With DFT-PBE, we obtain for Ge$_2$ZrSiO$_6$ [#25] (remark: doubtful: it includes the strain energy of another functional's geometry) a formation enthalpy of -2.00 eV atom⁻¹.